First-principles data

Q: What does GGA-PBEsol give for a vanadium dopant on a molybdenum site in hexagonal Mo2Ga2C (molybdenum gallium carbide) in P63/mmc (with 6.25% vanadium)?
A: The density of states within about 0.4 eV of the Fermi level is 0.437 states/eV per atom.

Q: What does HSE give for a zirconium dopant on a tantalum site in tetragonal intermetallic TaCo2Cu in P4/mmm (substituted fraction x = 1/8) (remark: doubtful: the average over energy may be far from the value at the Fermi level itself, and can even change the other way)?
A: The density of states within about 0.4 eV of the Fermi level is 0.141 states/eV per atom.